Calculated properties

β-gallium(III) oxide, Cr_Ga center, octahedrally coordinated Ga site, +1 charge state, spin with 2 unpaired electrons
functional: DFT (PBEsol)
remark: its small supercell probably lowers the symmetry; sensitive to a small gap between the defect's levels
spring constant for stretching between chromium and the closest oxygen atom: 8.3 eV/Å²
k_stretch(Cr–O) for the 2nd–3rd closest O atoms to Cr: 5.6 eV/Å²
k_stretch(Cr–O) for the 4th nearest O: 3.7 eV/Å²
k_stretch(Cr–O) for the 5th–6th nearest O: 3.0 eV/Å²